DFT results

Crystal; Space group; Theory; Result; lab value
ordered Mg0.2Zn0.8Ag; #123; r2SCAN; "absorption of a small sphere in water (400 to 700 nm) 21 μm²/μm³; absorption of a small sphere in water (700 to 1350 nm) 0.69 μm²/μm³"; -
MgTe; Pm-3n; HSE06; "calculated least direct gap 3.03 eV; calculated band gap with spin-orbit coupling 2.91 eV; calculated least direct gap with spin-orbit coupling 2.91 eV"; MgTe (zincblende, F-43m): band gap 3.4 eV (direct, low temperature)
Cs2YThS4; P2/m; r2SCAN+rVV10; states at Fermi level with spin-orbit coupling 0.42 per eV per atom; -
KLiMnS2 (potassium lithium manganese sulfide); #119; r2SCAN; "mean Bader charge (K) 0.84 e; mean Bader charge (Li) 0.87 e; mean Bader charge (Mn) 1.10 e; mean Bader charge (S) -1.40 e"; -